r2SCAN+rVV10 gives the reaction benzaldehyde → C7H5O* + H* (by C-H scission, with the H going to the surface's N) on TiN (100), bare (1.16 nm² cell) a Bader net atomic charge of the reacting Ti at the saddle point of 1.97 e, a Bader net atomic charge of the reacting N at the saddle point of -1.68 e, a Bader net atomic charge of the reacting C at the saddle point of 0.28 e and a Bader net atomic charge of the reacting H at the saddle point of 0.28 e.